Simulation summary

formula, symmetry, case, method, remark, magnetic moment [μ_B/atom]
SrBiFeNbO6, R3, -1.5% biaxial strain in the (0001) plane, PBEsol+U, -, 0.40
Sm2Ir3PdSi4, P-4m2, -, hybrid DFT (HSE06), -, 1.05
CaCo2P2, I4/mmm, -, PBEsol+SOC, -, 0.21
HfTiMn2Cu8Ga4, I4/mmm, -, DFT (PBEsol), -, 0.47
FePtF6, P-31c, magnetic moments reversed on every other (0001) plane, DFT (r2SCAN), -, 0.11
Ru2Ir9Co, P4/mmm, (001)-plane biaxial strain: +1.2%, DFT (PBEsol), doubtful, 0.05
ScNbMnFe, P42/mmc, "(001)-plane biaxial strain: +4.5%, cell clamped out of plane", AM05, -, 0.17
Mn2CuGe, P4/mmm, parallel spins, AM05, -, 1.25
AmBi, R-3m, -, DFT (LDA), -, 0.00
La2NiAlO6, R-3, ferromagnetically ordered, DFT (r2SCAN), -, 0.10
VTe, Cmcm, +1.2% strain applied along the [100] axis, DFT (PBEsol), -, 0.00
Fe5Ni6Si, C2/m, -, HSE12s, -, 1.70